Simulation summary

We ran HSE06@PBE on a (112̄0)-oriented surface of wurtzite aluminium antimonide (film 4.4 angstroms in thickness) and found that its E_vac − E_CBM is 3.52 eV. As measured, AlSb (zincblende, F-43m) has an electron affinity of 3.65 eV.